DFT results

Formula & Space group & Functional & Density of states within about 0.2 eV of the Fermi energy [states/eV per atom] \\
\hline
LuCoIrGe₂ & I4̄m2, no. 119 & WC & 0.431 \\